DFT results

1. gas-phase SiHCl₃ oxidative addition to the (acac)Rh fragment giving (acac)RhH(SiCl₃), acac: acetylacetonate: ωB97X-D3(BJ) Si–H bond length (reacting bond, second reactant) 1.47 Å, Si-H Mayer BO (reacting bond, reactant 2) 0.94, Hirshfeld charge of the silicon atom in the second reactant 0.35 e
2. first transition state in the aqueous oxidation of the Si-H bond of Si(SiH3)2(OH)-H (a cluster model of silicon) by H2O2 with F⁻, 3 further explicit waters, etchant at 1 mol/L, its parts already together, multistep oxidation; at this point: Si-O forms and H transfer: B3LYP-D4/C-PCM length of the Si–H bond to the leaving group 1.482 Å, unsigned wavenumber of the imaginary mode 96 1/cm, silicon–oxygen separation along the forming bond 2.111 Å, angle θ between the incipient bond and the bond to the leaving group (LG) 83 deg
3. third transition state in the aqueous oxidation of the Si-H bond of SiF3-H by peracetic acid with HF, 3 further explicit waters, etchant at 1 mol/L, its parts already together, multistep oxidation; at this point: H-O forms, Si-H breaks and O-O breaks: B3LYP-D4/C-PCM length of the Si–H bond to the leaving group 1.540 Å, unsigned wavenumber of the imaginary mode 545 1/cm
4. the second intermediate in the aqueous cleavage of the Si-H bond of Si(SiH3)F2-H (a cluster model of silicon) by HF2⁻ with NH4⁺, 3 further explicit waters, etchant at 1 mol/L, its parts already together, associative path; at this point: adduct: B3LYP-D4/C-PCM length of the Si–H bond to the leaving group 1.498 Å